Computed values

formula  space group  case  functional  remark  result
CoRhAl2  P4/mmm  (110) surface, 4.2 Å film  optB88-vdW  doubtful: it includes the strain energy of another functional's geometry  surface energy 2.26 J/m2
ordered Sn₀.₇₅Si₀.₂₅(110) surface  I4̄2d, No. 122  slab thickness = 8.4 Å  DFT (LDA)  -  density of states within about 0.2 eV of the Fermi level 0.426 states/eV per atom
AuCoFe₂(110) surface  Pmmm, No. 47  slab thickness = 6.5 Å  EAM (force field)  -  surface energy 1.44 J/m2
α-tin(II) oxide  P4/nmm, No. 129  freestanding sheet, number of layers: 4  PBE+D3  -  cleavage energy 0.44 J/m2